Formula  Space group  Functional  Atomic volume [Å³/atom]
monoclinic Mn<sub>2</sub>O(PO<sub>4</sub>)  C2/c  r²SCAN+U  11.6